compound & symmetry & method & result \\
\hline
FeB & P-6m2 & MS-PBEl & density of states within about 0.2 eV of the Fermi level 0.404 states/eV per atom; mean Fermi velocity 3.909 10⁵ m/s \\
CsRbCd2P2 & P4mm & r2SCAN meta-GGA & highest zone-centre vibration of the computed cell 245.3 cm⁻¹ \\